DFT results

Q: What does r2SCAN give for Si7P9H3 (P3)?
A: The density is 1.83 g/cm³, the energy above competing phases is 139 meV/atom and the cohesive energy is 3.70 eV/atom.

Task: estimate the optB86b-vdW result for 1T-platinum disulfide (P3̄m1, trigonal).
Answer: density 7.86 g/cm³ and energy above competing phases -103 meV/atom
Experimentally, it has a density of 7.66 g/cm³ (298 K).

Q: What does r²SCAN+U give for CrMoSiO₆ (P4₂nm, tetragonal)?
A: The density is 5.26 g/cm³ and the energy above competing phases is 70 meV/atom.

Task: estimate the r2SCAN result for Ni₆GeSiB (P6̄, hexagonal).
Answer: density 8.29 g/cm³, energy above competing phases 1 meV/atom, cohesive energy 5.11 eV/atom and states at Fermi level 0.45 per eV per atom

Task: estimate the r2SCAN result for SrCaCo2N2 (P-4m2).
Answer: density 4.78 g/cm³, energy above competing phases 2 meV/atom and cohesive energy 4.47 eV/atom

Q: What does r²SCAN+U give for Mg₅Ni₈O₁₃ (P3, trigonal)?
A: The density is 5.55 g/cm³ and the energy above competing phases is 7 meV/atom.

Task: estimate the r2SCAN result for In₃AlP₄ (P4̄3m, cubic).
Answer: density 4.24 g/cm³, energy above competing phases 9 meV/atom and cohesive energy 3.51 eV/atom

Task: estimate the optB86b-vdW result for Li₂BaIr (Cmcm, orthorhombic).
Answer: density 6.34 g/cm³, energy above competing phases 130 meV/atom and states at Fermi level 0.44 per eV per atom